Formula & Symmetry & System & Functional & Remark & Isotropic ¹³C hyperfine coupling constant [MHz] & Axial component b of the carbon-13 hyperfine tensor (A∥ = a + 2b) [MHz] \\
\hline
cubic C & #227 & substitutional Na atom (Na_C), charge -1, spin 1, about C2v symmetry, nucleus: C with 3 C at 1.47 Å and 1 Na at 1.93 Å, 3.09 Å from the atom with the most spin, mean of 2 alike & r2SCAN on HSE06 geometries & in a test radical the isotropic part was over 25% off the all-electron value & 12.6 & 7.87 \\